{"formula": "monoclinic Zn3PbSe2Te2", "sg": "Cm", "xc": "PBEsol", "atomic volume [A^3/atom]": 28}